Simulation summary

r²SCAN run on Ti₆C₂ON₃ (C2/m) finished: elastic constant C44 = 200 GPa, elastic constant C55 = 194 GPa, elastic constant C66 = 191 GPa, elastic constant C15 = 1.1 GPa, elastic constant C25 = 12.4 GPa, elastic constant C35 = 7.8 GPa
r²SCAN run on SrLaCuSbO6 (Pc) finished: elastic constant C11 = 239 GPa, elastic constant C12 = 104 GPa, elastic constant C13 = 96.1 GPa, elastic constant C22 = 234 GPa, elastic constant C23 = 83.6 GPa, elastic constant C33 = 130 GPa
r²SCAN run on FeCu₃Al₆ (P3m1) finished: elastic constant C11 = 223 GPa, elastic constant C12 = 72.1 GPa, elastic constant C13 = 42.7 GPa, elastic constant C33 = 283 GPa, elastic constant C44 = 78.5 GPa, elastic constant C14 = 7.8 GPa
r²SCAN run on La₂Ag₃Au₂ (C2/m) finished: elastic constant C46 = -3.7 GPa
r2SCAN+rVV10 run on ytterbium dibromide (YbBr₂) (Pbca) finished: elastic constant C44 = 20.3 GPa, elastic constant C55 = 14.9 GPa, elastic constant C66 = 13.6 GPa
r2SCAN+rVV10 run on Ba₂La₃S₆ (C2/m) finished: elastic constant C46 = 13.1 GPa
r2SCAN+rVV10 run on C₁₂H₁₀Cl₂HgN₄ (P-1) finished: elastic constant C44 = 5.7 GPa, elastic constant C55 = 7.9 GPa, elastic constant C66 = 8.1 GPa, elastic constant C14 = -0.4 GPa, elastic constant C15 = 4.2 GPa, elastic constant C16 = -0.6 GPa
r2SCAN+U run on delafossite CuCoO₂ (R-3m) finished: elastic constant C11 = 309 GPa, elastic constant C12 = 95.9 GPa, elastic constant C13 = 137 GPa, elastic constant C33 = 579 GPa, elastic constant C44 = 39.6 GPa, elastic constant C14 = -4.6 GPa
r²SCAN run on Mg₂GeSe₄ (Pnma) finished: elastic constant C11 = 76.4 GPa, elastic constant C12 = 32.2 GPa, elastic constant C13 = 26.0 GPa, elastic constant C22 = 74.8 GPa, elastic constant C23 = 25.1 GPa, elastic constant C33 = 119 GPa
r²SCAN run on Na6Sn2S7 (C2/c) finished: elastic constant C46 = -4.3 GPa
r²SCAN run on WRh₄Ir₂Pt₂ (C2/m) finished: elastic constant C44 = 181 GPa, elastic constant C55 = 167 GPa, elastic constant C66 = 205 GPa, elastic constant C15 = 3.2 GPa, elastic constant C25 = -0.1 GPa, elastic constant C35 = 2.1 GPa
r²SCAN run on Y3Mg2TiS8 (R-3m) finished: elastic constant C11 = 110 GPa, elastic constant C12 = 54.9 GPa, elastic constant C13 = 44.5 GPa, elastic constant C33 = 113 GPa, elastic constant C44 = 24.8 GPa, elastic constant C14 = 6.5 GPa